First-principles data

an Ag2GeHgSSe3(0 1 0) slab (space group Cm) (8.3 Å film) was studied in HSE06, where its electron affinity equals 4.25 eV.